Compound, System, Theory, Remark, E_ads(H2O) per cell vs. the bare slab (negative = favourable) [eV]
isolated slab with 8 metal-atom layers built from bulk ferroelectric Pca21 ZrO2 in the (101) orientation, "P along [001], double-sided H2O adsorption (1 per face) with 1 H⁺ removed at P+ and re-adsorbed at P−, all per 37 Å² cell", r2SCAN+rVV10, not checked against measurements; the bare film is only metastable, -5.211